formula  symmetry  case  functional  remark  result
tetragonal NiPtCu6  #123  -  vdW-DF-cx  -  V/N 12 A^3/atom
rhombohedral CdAl4Sb4Se  #160  +2.4% uniaxial strain along [11-20]  DFT (r2SCAN)  -  m_e* 0.14 m_e
tetragonal SrMnAs2  #139  at 1.5 GPa  DFT-PBEsol  -  a-axis lattice constant 3.916 Å; lattice parameter c 21.75 Å; volumetric mass density 5.821 g cm⁻³; average nearest-neighbor distance 2.697 Å
orthorhombic Co3Zn2B2  #65  -  HISS  doubtful: the cell isn't fully relaxed  V/N 10 A^3/atom
rhombohedral Sc4RhAu2Ga  #166  at 4.5 GPa  vdW-DF3-opt1  -  average DOS within approximately ±0.2 eV of the Fermi level 0.652 states/eV per atom
MnFe5Pd2  Pmmm  -  DFT-PBEsol  -  average DOS within approximately ±0.2 eV of the Fermi level 0.823 states/eV per atom; DOS spin polarization near E_F -43.66 %; largest single-site spin moment (m_max) 3.342 Bohr magnetons
tetragonal YSc2Pd3  #123  +0.8% biaxial strain in the (001) plane  PET-MAD-S 1.6 (machine-learned potential)  -  elastic strain energy 1.098 meV/atom; mean in-plane stress (negative in compression) 1.151 GPa
tetragonal NiCo3  #129  -  WC  -  average DOS within approximately ±0.2 eV of the Fermi level 1.096 states/eV per atom; DOS spin polarization near E_F -71.22 %; largest single-site spin moment (m_max) 1.668 Bohr magnetons
Rb2BaCd2S4  C2/m  on the lattice of Cs2BaCd2S4  hybrid DFT (HSE06)  -  m_e* 0.30 m_e
Ag2ZnSnS2Te2  P1  -  DFT (r2SCAN)  -  average DOS within approximately ±0.4 eV of the Fermi level 0.310 states/eV per atom
trigonal HfMoS3Te  #156  -  DFT (LDA)  -  average DOS within approximately ±0.2 eV of the Fermi level 0.432 states/eV per atom
Mg2BeZn2Te5  I-4m2  -  hybrid DFT (HSE06)  -  theoretical lowest direct bandgap 2.744 eV